First-principles data

SiH3Cl* → SiH3* + Cl* on Si-terminated TaSi2(10-12) with 9.2 Cl nm⁻² preadsorbed, supercell area of 1.53 nm²
functional: rev-vdW-DF2
remark: the layer has a lower arrangement that the search missed; the barrier may be too high, as the path starts above the reactants' lowest state; the surface itself rearranges; counts from the reactant's rearranged layer; the top may be too high, as its layer is in a higher form than the reactant's; may include a further rebuilding of the surface; the layer is metastable
Si-Cl bond length in the transition state (breaking bond): 2.59 Å
magnitude of the TS imaginary frequency with the slab atoms held fixed: 83 cm⁻¹
total net Bader charge of the adsorbed species in the TS geometry: -0.25 e
ΔZPE‡ (forward): 0.00 eV

reaction SiCl3* → SiCl2* + Cl* on Ni-terminated δ-Ni2Si(100) (axes b < a < c) precovered with 5.7 SiCl per nm², supercell area of 1.05 nm²
functional: rev-vdW-DF2
remark: the layer rearranges into a higher form than its reference, and a lower one may exist
Si-Cl bond length in the transition state (breaking bond): 2.39 Å
magnitude of the TS imaginary frequency with the slab atoms held fixed: 69 cm⁻¹
total net Bader charge of the adsorbed species in the TS geometry: -0.18 e
ΔZPE‡ (forward): -0.01 eV

the reaction SiCl4* → SiCl3* + Cl* on Si-terminated tetragonal MoSi2(112) precovered with 6.5 Br per nm², 1.24 nm² cell
functional: rev-vdW-DF2
remark: the layer has a lower arrangement that the search missed; the surface itself rearranges; the layer rearranges into a higher form than its reference, and a lower one may exist
Si-Cl bond length in the transition state (breaking bond): 2.51 Å
magnitude of the TS imaginary frequency with the slab atoms held fixed: 40 cm⁻¹
total net Bader charge of the adsorbed species in the TS geometry: -0.66 e
ΔZPE‡ (forward): -0.02 eV